Simulation summary

Formula	Space group	Case	Theory	Remark	Solution enthalpy at the solid solubility limit [eV]	Volume change ΔV [Å³ per solute atom]
Mn2Al3	P4132	dilute Ta solute	r²SCAN	it replaces Al	0.93	4.7
NiAs-type platinum monobismuthide	No. 194	dilute Cu solute	r²SCAN	it replaces Pt	0.58	-2.9